First-principles data

Formula & Case & Theory & Remark & Result \\
\hline
gas-phase conversion of BCl$_3$ to BCl$_2$OCH$_3$ via protonolysis by CH$_3$OH with release of HCl & - & CCSD(T)//ωB97X-D3(BJ) & the same calculation in ωB97M-V missed its lab check on activation energies & enthalpy of activation at 298 K (singlet pathway, from separated reactants) 24.8 kJ/mol \\
gas-phase reaction HfCpCl3 + HOSiH2OSiH2OH → Hf(OSiH2OSiH2OH)CpCl2 + HCl & second reactant: a molecular model of a pair of neighbouring silanols; surface modeled: silica & PW6B95-D3(BJ)//ωB97X-D3(BJ) & not checked against measurements; the saddle lies below the separated products; a proton relay through the neighboring OH wasn't searched, and can be far lower; another of the model's groups binds in the highest saddle, which may lie too low & enthalpy of activation at 298 K (singlet pathway, from separated reactants) -43.6 kJ/mol \\
gas-phase reaction In(tBu)3 → InH(tBu)2 + Me2C=CH2 & - & ωB97M-V//PBE0-D3(BJ) & not checked against measurements & enthalpy of activation at 298 K (one step) 150.5 kJ/mol; single-step Gibbs free energy barrier at 298 K and 1 bar 154 kJ/mol; single-step Gibbs free energy barrier at 500 K and 1 bar 155 kJ/mol; single-step Gibbs free energy barrier at 700 K and 1 bar 157 kJ/mol \\
gas-phase reaction Si2H6 → SiH2 + SiH4 & - & ωB97M(2)//ωB97M-V & the same calculation in ωB97M-V missed its lab check; the saddle lies below the separated products & enthalpy of activation at 298 K (one step) 181.2 kJ/mol \\
gas-phase reaction SnH3(hmds) → SnH2 + SiMe3(NHSiMe3) & hmds: bis(trimethylsilyl)amido & r2SCAN-D4//PBE0-D3(BJ) & not checked against measurements & enthalpy of activation at 298 K (one step) 175.3 kJ/mol \\
gas-phase reaction AlH2(hmds) → AlH + SiMe3(NHSiMe3) & hmds: bis(trimethylsilyl)amido & ωB97M(2)//PBE0-D3(BJ) & not checked against measurements & enthalpy of activation at 298 K (one step) 298.9 kJ/mol \\
the gas-phase ligand exchange TaBr5 + SiH2Cl2 → TaBr4Cl + SiH2BrCl & - & PW6B95-D3(BJ)//ωB97X-D3(BJ) & not checked against measurements & enthalpy of activation at 298 K (singlet pathway, from separated reactants) 54.7 kJ/mol \\
gas-phase reaction Ta(NMe2)5 + H2O → Ta(NMe2)4(OH) + HNMe2 & - & PBE0-D3(BJ) & not checked against measurements; the reactants first form a complex; the barrier from the reactants' complex may be much higher & one-step barrier height in enthalpy at 298 K with respect to the free reactants -12.8 kJ/mol; ΔS‡ (298 K, 1 bar), one step, relative to separated reactants -165 J/(mol K) \\
the gas-phase reaction C6H5NH2 + cyclo[CH2SiH2CH2SiH2] → C6H5NHSiH2CH2SiH2CH3 & second reactant: a molecular model of a carbosilane ring of two Si; surface modeled: a low-k organosilicate & PBE0-D3(BJ)//ωB97X-D3(BJ) & not checked against measurements & enthalpy of activation at 298 K (singlet pathway, from separated reactants) 131.2 kJ/mol \\
gas-phase reaction LaCp3 + H2O → LaCp2(OH) + CpH & - & ωB97M-V//PBE0-D3(BJ) & not checked against measurements; the saddle lies below the separated products; the barrier from the reactants' complex may be much higher & one-step barrier height in enthalpy at 298 K with respect to the free reactants 33.9 kJ/mol; apparent Gibbs free energy barrier of the single step at 298 K and 1 bar, relative to infinitely separated reactants 74 kJ/mol; apparent Gibbs free energy barrier of the single step at 500 K and 1 bar, relative to infinitely separated reactants 102 kJ/mol; apparent Gibbs free energy barrier of the single step at 700 K and 1 bar, relative to infinitely separated reactants 129 kJ/mol \\
gas-phase reaction BH2(iBu) → BH3 + Me2C=CH2 & - & ωB97M-V & this method missed its lab check; the saddle lies below the separated products & enthalpy of activation at 298 K (one step) 59.5 kJ/mol; single-step Gibbs free energy barrier at 298 K and 1 bar 66 kJ/mol; single-step Gibbs free energy barrier at 500 K and 1 bar 70 kJ/mol; single-step Gibbs free energy barrier at 700 K and 1 bar 75 kJ/mol; ΔS‡ (298 K, 1 bar), one step -22 J/(mol K) \\
bimolecular oxidative-addition reaction between Co(CO)$_3$(g) and HCl(g) producing CoHCl(CO)$_3$(g) & - & r2SCAN-D4//ωB97X-D3(BJ) & the same calculation in ωB97M-V missed its lab check on activation energies & Δ‡H at 298 K (doublet PES, referenced to separated reactants) -26.9 kJ/mol \\